First-principles data

| Compound | Space group | Case | Theory | Remark | Result |
|---|---|---|---|---|---|
| Lu2C3N6 | #155 | S substitutional on N (S_N), 1 in 24 | r2SCAN | - | substitutional energy 2.4 eV |
| MnOF2 | P21/c | (010) surface, 4.9 Å film | PBEsol | - | magnetic moment per atom 1.0 μB per atom |
| Cr2Rh | #227 | vanadium substitutional on Cr, 1 in 16 | HSE06 | - | substitutional energy -1.7 eV |
| GeSeTe | #156 | freestanding sheet, 3 layers | r²SCAN+rVV10 | - | calculated bandgap 0.0 eV |
| CaGa2B2O7 | R-3c | - | WC | - | calculated bandgap 4.0 eV |
| Sr8Ag | I4/mmm | (001) surface, 6.6 Å film | HSE06 | doubtful: the k-mesh, or the interpolation on it, may be too coarse | WF 2.6 eV |
| Mo3VSe4Te4 | #156 | - | rVV10 | - | E_f -0.4 eV/atom |
| HfZr3NbN5 | #44 | (0 1 0) surface, 9.0 Å film | LDA | - | average DOS within approximately ±0.2 eV of the Fermi level 0.325 states/eV per atom |
| Zr3Ti4NiSi8 | Pm | neutral Zr vacancy (site 2 of 3), 32-atom cell | HSE06 | - | average DOS within approximately ±0.4 eV of the Fermi level 0.360 states/eV per atom |
| bcc V | - | (1 1 1) surface, 3.4 Å film | r²SCAN+D3(BJ) | - | average DOS within approximately ±0.2 eV of the Fermi level 0.887 states/eV per atom |
| AgZnGa | - | thin film exposing the (11-20) face, about 9 Å thick, with Au for the outermost Ag | HSE06 | - | calculated bandgap 0.0 eV |
| MoSi2-type Ti2Pd | #139 | W substitutional on Ti (W_Ti), 1 in 18 | HSE06 | doubtful | substitutional energy 1.2 eV |
| Rh4InSn6 | I-42m | (001) surface, 14.5 Å film | r2SCAN | - | WF 4.7 eV |
| CuMoO4-III | - | - | LDA | not the ground state | magnetic moment per atom 0.2 μB per atom |
| Y4SnPTe2 | #10 | Se substitutional on Te (Se_Te) (site 1 of 2), 1 in 8 | rMS-RPBEl | - | average DOS within approximately ±0.4 eV of the Fermi level 0.298 states/eV per atom |
| SrCaPtAl | #160 | (11-20) surface, 12.9 Å film | PBEsol | - | WF 3.2 eV |